crystal	symmetry	system	method	electronic DOS in a window of about ±0.4 eV centered on the Fermi energy [states/eV per atom]
ZrSi2	Fddd	V_Zr⁰ defect, 36-atom cell	DFT (PBE)	0.410